Simulation summary

amorphous HfO2 film surface with an areal OH density of 6.7/nm², reaction [C6H6N]* + Hf(NO3)4 → NO3* + [C6H6N]Hf(NO3)3 at a full inhibitor layer of aniline (bound by aniline + OH* → C6H6N* + H2O; 4.2 per nm²), less one molecule per cell,, lateral cell area: 1.19 nm² / rev-vdW-DF2//r²SCAN+rVV10 (remark: not checked against measurements; from a constrained structure, not a true saddle; one patch of a glass that a learned potential made) / saddle-point energy relative to the isolated reactants: 0.39 eV / surface reaction barrier starting from the adsorbed state: 1.00 eV
amorphous SiO2 film surface with an areal OH density of 4.1/nm², reaction Mo(MeCp)(CO)2(NO) → Mo(MeCp)(CO)(NO)* + CO (Mo(MeCp)(CO)2(NO) = dicarbonyl(methylcyclopentadienyl)(nitrosyl)molybdenum) at a full inhibitor layer of bis(dimethylamino)dimethylsilane (bound by SiMe2(NMe2)2 + H* → SiC4H12N* + C2H7N; 2.1 per nm²), lateral cell area: 1.45 nm² / ωB97M-V//r²SCAN+rVV10 (remark: not checked against measurements; an unconfirmed saddle; one patch of a glass that a learned potential made; the slab has a lower form) / saddle-point energy relative to the isolated reactants: 0.98 eV / surface reaction barrier starting from the adsorbed state: 1.83 eV / ΔE‡ shift of the TS level by the inhibitor (inhibited − uninhibited, best site on each): 0.47 eV
bare W(110), reaction SiH3(NiPr2) → SiH3* + NiPr2* (SiH3(NiPr2) = (diisopropylamino)silane) at a full inhibitor layer of aniline (bound by aniline → C6H6N* + ½ H2; 2.7 per nm²), 1.48 nm² cell / r²SCAN+rVV10 (remark: not checked against measurements; from a constrained structure, not a true saddle; the inhibitors move aside, over an unknown barrier) / saddle-point energy relative to the isolated reactants: 1.55 eV / surface reaction barrier starting from the adsorbed state: 3.36 eV / ΔE‡ shift of the TS level by the inhibitor (inhibited − uninhibited, best site on each): 4.69 eV
clean Ru(10-10), reaction MoCl5 → MoCl4* + Cl* at a full inhibitor layer of aniline (bound by aniline → C6H6N* + ½ H2; 3.3 per nm²), lateral cell area: 0.92 nm² / r²SCAN+rVV10 (remark: not checked against measurements; its electronic state is in doubt; r2SCAN+rVV10's magnetism here may be an artefact; the inhibitors move aside, over an unknown barrier) / saddle-point energy relative to the isolated reactants: -1.18 eV / ΔE‡ shift of the TS level by the inhibitor (inhibited − uninhibited, best site on each): 5.96 eV
TiN (100), bare, reaction MoCl5 → MoCl4* + Cl* at a full inhibitor layer of p-toluidine (bound by toluidine → C7H8N* + ½ H2; 5.6 per nm²), lateral cell area: 1.78 nm² / r²SCAN+rVV10 (remark: not checked against measurements; the top may be a constrained point on the way into the layer) / saddle-point energy relative to the isolated reactants: 5.75 eV / ΔE‡ shift of the TS level by the inhibitor (inhibited − uninhibited, best site on each): 11.38 eV
clean Cu(111), reaction Cu(hfac)2 → Cu(hfac)* + hfac* (Cu(hfac)2 = bis(hexafluoroacetylacetonato)copper) at a full inhibitor layer of butanethiol (bound by BuSH → C4H9S* + ½ H2; 6.1 per nm²), lateral cell area: 1.48 nm² / optB88-vdW//r²SCAN+rVV10 (remark: not checked against measurements; a surface atom is drawn up, over an unknown barrier; from a constrained structure, not a true saddle) / saddle-point energy relative to the isolated reactants: 0.56 eV / surface reaction barrier starting from the adsorbed state: 2.06 eV / ΔE‡ shift of the TS level by the inhibitor (inhibited − uninhibited, best site on each): 2.32 eV